Calculated properties

rev-vdW-DF2//r2SCAN+rVV10 predicts that the reaction OH* + aniline → NHPh* + H2O (surface group's replacement) on hydroxylated wurtzite ZnO(0001) with 5.6 bridging OH/nm² (1.08 nm² cell) (remark: not checked against measurements; the polar slab has an unscreened field) has a reaction energy ΔE, separated reactants → separated products, at the most favorable site found of -0.06 eV.

transition-state theory on r2SCAN+rVV10 gives the reaction O-H* + HfCp(NMe2)3 → O-Hf(C5H5)(NMe2)2* + HNMe2 (HfCp(NMe2)3 = (cyclopentadienyl)tris(dimethylamido)hafnium) at a full inhibitor layer of butanethiol (bound by BuSH + OH* → C4H9S* + H2O; 3.3 per nm²), less one molecule per cell, on amorphous HfO$_{2}$ surface bearing 6.7 OH groups per nm² (1.19 nm² cell, gas at 10 Pa) (remark: not checked against measurements; an unconfirmed saddle; one patch of a glass that a learned potential made; with estimated vibrations) an Arrhenius activation energy of the reaction from the adsorbed state at 250 °C of 0.02 eV, a log10 of the prefactor of the reaction from the adsorbed state in s⁻¹ at 250 °C of 11.5, a log10 of the rate constant from the adsorbed state in s⁻¹ at 250 °C of 11.3 and a log10 of the reaction probability per impingement at T = 250 °C of -2.6.